{"formula": "chalcopyrite magnesium silicon arsenide", "case": "H at an interstitial site, in the growth limit that most favours this defect", "xc": "r2SCAN with HSE06 band edges", "formation energy with Fermi level in mid gap [eV]": 1.69}